PBEsol gives Hf4Al3 [P6/mmm] (+1.5% (0001) biaxial strain) an average DOS within approximately ±0.2 eV of the Fermi level of 0.419 states/eV per atom, a strain energy of 7.094 meV atom⁻¹ and a ⟨σ∥⟩ (tension positive) of 3.965 GPa.
rSCAN predicts that a 2D sheet of MoTe2 has an average DOS within approximately ±0.2 eV of the Fermi level of 0.160 states/eV per atom.